DFT results

optB88-vdW//rev-vdW-DF2 gives the reaction 1/2 Rh(s) + N2O(g) → 1/2 RhO2(s) + N2(g) (remark: not checked against measurements) a ZPE-uncorrected reaction energy (electronic energies only) of -1.89 eV, a Gibbs reaction energy at 200 °C, all gases at 1 bar each of -1.82 eV, a Gibbs reaction energy at 300 °C, all gases at 1 bar each of -1.80 eV and a Gibbs reaction energy at 400 °C, all gases at 1 bar each of -1.79 eV. r²SCAN+rVV10 gives Cr-doped monoclinic HfO2 (P21/c) with Cr on 6.25% of cation sites and charge-compensating vacancies on 1.56% of O sites (fully relaxed, single Hf30Cr2O63 SQS) a direction-averaged clamped-strain static permittivity of 17.1, a minimum principal value of the static relative permittivity tensor at fixed strain of 14.4, an intermediate principal value of the clamped static dielectric tensor of 17.6 and a highest principal static k value at fixed strain of 19.3. r²SCAN gives an O atom (bonded to 4 In; 3.20 Å from the defect) at an O vacancy holding one H (charge +1; as H on metal; the missing O was bonded to 4 In; nearest metals In at 2.2 Å, In at 2.2 Å, In at 2.3 Å, In at 2.3 Å and In at 3.4 Å) in amorphous In-Ga-Zn oxide (In:Ga:Zn = 10:1:1) (remark: not checked against measurements; a learned potential made the glass; without the cell's charged background, about 0.2 eV higher per unit of positive charge; with the core hole its sign may differ) a ΔE_B(O 1s, initial state) with respect to the pristine-film O average of 0.40 eV and a change in the atom's initial-state O 1s binding energy on introducing the defect of 0.12 eV. r²SCAN on r²SCAN+rVV10 geometries gives an O atom (in a molecule with no bond to the surface; bonded to H and C; donating an H bond to O) of intact adsorbed acetic acid on amorphous SiO2 with 4.1 OH per nm² (coverage 0.69 per nm²) (remark: one small patch, and a learned potential made the glass; the surface is metastable, as it has a lower form) an initial-state Bader charge of O (no core hole) of -1.23 e, a final-state Bader charge of O, including the core-hole charge of -0.91 e and a Bader electrons gained by the adsorbate upon core-hole creation (overestimates the charge transfer) of 0.10. r²SCAN-D4//ωB97X-D3(BJ) predicts that the gas-phase dissociative ionization e⁻ + HfH(NMe2)2 → Hf(NMe2)2 + H⁺ + 2 e⁻ (remark: not checked against measurements) has a thermochemical threshold at 0 K of 16.93 eV. ωB97M-V//PBE0-D3(BJ) gives the gas-phase reaction SiMe3(OEt) + H2O → SiMe2(OH)(OEt) + CH4 (remark: not checked against measurements; the barrier from the reactants' complex may be much higher) an apparent enthalpy barrier of the single step at 298 K, relative to infinitely separated reactants of 178.3 kJ mol⁻¹, a single-step activation free energy from separated reactants at 298 K and 1 bar of 225 kJ mol⁻¹, a single-step activation free energy from separated reactants at 500 K and 1 bar of 257 kJ mol⁻¹ and a single-step activation free energy from separated reactants at 700 K and 1 bar of 289 kJ mol⁻¹. r²SCAN with HSE06 band edges gives Na replacing Ta in B-Ta2O5 (remark: the host's gap is unsure; the carriers probably lie mostly on the host's atoms) an acceptor level (1-/0) above E_v of 1.68 eV and an acceptor level (1-/0) below E_c of 3.06 eV. DD-r²SCAN gives the C self-interstitial in 4H-SiC (N↑ − N↓ equivalent to 1 μB at q = -1 and 0 μB at q = -2) (remark: such values missed their lab check) an E_rel (q = -1, from the q = -2 geometry) of 0.49 eV, a Huang-Rhys parameter for charge state -1, from the relaxed geometry of charge state -2 of 8.4, an effective harmonic phonon energy of the q = -1 potential energy curve in the -1/-2 configuration coordinate diagram of 52 meV, an E_rel (q = -2, from the q = -1 geometry) of 0.45 eV, a Huang-Rhys parameter for charge state -2, from the relaxed geometry of charge state -1 of 7.1 and an effective harmonic phonon energy of the q = -2 potential energy curve in the -1/-2 configuration coordinate diagram of 57 meV. ωB97M(2) with measured sublimation enthalpies predicts that the reaction 4/3 AlH3(N(CH3)3)(g) + MoCl4(g) → Mo(s) + 4/3 AlCl3(g) + 4/3 N(CH3)3(g) + 2 H2(g) (remark: the same calculation in ωB97M-V missed its lab check) has a reaction enthalpy at 298 K of -4.28 eV. RPBE//rev-vdW-DF2 predicts that the reaction AlH3(N(CH3)3)* → AlH2(N(CH3)3)* + H* on Ir(111) precovered with 11.6 F per nm² (1.03 nm² cell) (remark: the saddle has no imaginary mode on a rigid slab) has a transition-state energy relative to the gas-phase reactant of -5.02 eV. HSE06-D3(BJ)//r²SCAN+rVV10 predicts that the ligand transfer O* + CCl4 → O-CCl3* + Cl*, which hands Cl to a top Ti atom (originally bonded to 5 O) on (110)-oriented rutile TiO2 with a bare surface (1.15 nm² supercell) (remark: not checked against measurements; sensitive to the slab's thickness; the saddle may be that of another motion) has an activation energy from the adsorbed state of 1.35 eV, an apparent activation barrier relative to the separated reactants of 0.52 eV and an E_a,overall (largest rise from any state to a later one) of 1.35 eV. r²SCAN-D4//ωB97X-D3(BJ) predicts that gaseous ZrF(OH) (name: fluoro(hydroxo)zirconium) (remark: not checked against measurements) has an anion vertical electron detachment energy (VEDE) of 0.71 eV. r²SCAN gives diffusion of the Co self-interstitial along the coincidence interface of B20 CoSi(001) with bcc Ta(110) (6:15 surface unit cells, twist angle 1°, in-plane strain in Ta of 2.7% and -3.2%) (remark: this method missed its lab check; an idealized interface; a path might leave an antisite behind; the host has moments that may be an artifact; not relaxed in its magnetic state; the interface was relaxed in a higher electronic state) a [100] migration barrier of 2.72 eV, a [010] migration barrier of 2.93 eV, a minimum migration barrier over directions, relative to the bulk value of 1.33 eV and a migration barrier in the easiest direction minus the bulk's, plus the segregation energy of -2.86 eV. harmonic transition-state theory on RPBE//rev-vdW-DF2 predicts that dissociation of adsorbed Al(C2H5)3Cl into adsorbed Al(C2H5)3 and an adsorbed Cl atom on Al-terminated γ-TiAl(110) (remark: only an estimate, as no saddle converged) has a lg(k_fwd/s⁻¹) at 200 °C of 5.9, a lg(k_fwd/s⁻¹) at 300 °C of 7.1, a lg(k_fwd/s⁻¹) at 400 °C of 8.0 and a log10 of the reverse reaction rate per site in s⁻¹ at unit coverages and 300 °C of 10.8. transition-state theory on HSE06-D3(BJ)//r²SCAN+rVV10 gives the etch step (*N)2(*NH)Zr(NH2) + HF(g) → (*N)2(*NH)ZrF + NH3(g) (HF replacing NH2; Zr in place of the reacting Si atom; the site also has a dative bond to *NH) on β-Si3N4(0001) with 6.0 NH2 and 6.0 NH per nm² (1.50 nm² cell) (remark: r2SCAN+rVV10 missed its lab check on barriers; a barrierless path may exist; a higher saddle may lie on the way; the products lie above the transition state; the saddle covers only a later part of the step; the saddle may be that of another motion) a common logarithm of the barrier-crossing rate coefficient in s⁻¹ from the beginning of the reaction path at 25 °C of 9.0, a common logarithm of the barrier-crossing rate coefficient in s⁻¹ from the beginning of the reaction path at 250 °C of 10.6 and a common logarithm of the barrier-crossing rate coefficient in s⁻¹ from the beginning of the reaction path at 600 °C of 11.5. r²SCAN-D4//ωB97X-D3(BJ) gives the electron-attachment-induced cleavage of vapor-phase GeI4 into neutral GeI3 and the atomic iodine anion (remark: not checked against measurements) a thermochemical threshold at 0 K of -0.84 eV. r²SCAN+rVV10 predicts that SrSnO3 in its perovskite form ((001) film, -3% epitaxial strain, I4/mcm structure) (remark: not checked against measurements) has a strain energy relative to the unstrained cell of 91.0 meV per formula unit and an average in-plane stress (tensile positive) of -6.8 GPa. RPBE on rescaled rev-vdW-DF2 geometries gives fluorine interstitial in the subsurface region of C54-TiSi2(111) (Si-terminated) (axes a < b < c, 1.5 F atoms/nm², most stable site 2.15 to 4.3 Å deep) (remark: the same calculation in rev-vdW-DF2 missed its lab check on pure metals; the clean surface is partly reconstructed; a host atom moved far off its site) a ΔE_abs(F) vs. HF(g) − ½ H2(g) (< 0 exothermic) of 2.27 eV and a ΔE relative to on-surface F of 3.29 eV. transition-state theory on ωB97M(2)//PBE0-D3(BJ) with Lindemann falloff predicts that the gas-phase reaction Hacac → CH3CCC(CH3)O + H2O (Hacac: acetylacetone (enol)) (remark: the same calculation in ωB97M-V missed its lab check on main-group rates) has a log10 k (s⁻¹) at 300 °C in 100 Pa N2 of -20.0. scalar-relativistic CCSD(T) predicts that an isolated Hg⁰–Pb⁰ atom pair (b = 0 trajectory on the lowest electronic state found, as a function of relative translational energy) (remark: not checked against measurements; lacks spin-orbit coupling, which matters here) has a r_min(E = 1 eV) of 2.301 Å, a r_min(E = 3 eV) of 2.119 Å, a r_min(E = 10 eV) of 1.870 Å, a r_min(E = 30 eV) of 1.620 Å and a r_min(E = 100 eV) of 1.338 Å. DD-PBE0 gives interstitial F in amorphous In-Ga-Zn oxide (In:Ga:Zn = 2:1:1) (at a site where it rests at charge -1 as a fluoride ion, with F bonded to Zn at 2.10 Å, Zn at 2.19 Å, In at 2.26 Å, Fermi level at the conduction band minimum, against ½F2) (remark: a learned potential made the glass; not checked against measurements; one site in one model) a formation energy of the defect in the -1 charge state of -3.31 eV. r²SCAN predicts that O-deficient site (V_O) with added N close to the a-Al2O3/a-InGaZn4O7 interface (z = 1.9 Å into amorphous Al2O3, with z = 0 at interface 1) (remark: one site in one model; shallow levels aren't counted; includes a wider rearrangement of the stack) has a most stable defect charge state with the Fermi energy at the amorphous InGaZn4O7 valence-band edge of 4 e and a q(E_F = E_CBM), a-InGaZn4O7 of -1 e. rev-vdW-DF2 gives scission of surface-bound Ti(NH)I3 into surface-bound TiI3 and NH on the N/Ti termination of TiN(100) a length of the breaking Ti-N bond in the transition state of 3.63 Å, a magnitude of the imaginary frequency at the transition state in the rigid-slab approximation of 149 cm^-1, a net Bader charge of the adsorbate at the transition state of -1.07 e and a change in forward activation energy on including zero-point energy of -0.04 eV. r²SCAN predicts that a vacancy–H defect pair (V_{Zr}–H_{i}) in HfZrO4 (Pc, no. 7) (polar orthorhombic phase, Hf and Zr in alternate (001) planes, charge -1, C1 symmetry, local vibrational mode: the highest of 3, mainly a stretch of O-H) has a fractional contribution of the defect's hydrogen atom to the kinetic energy of the mode of 0.94 and a modal KE fraction (O neighbour, 0.98 Å from defect H) of 0.06.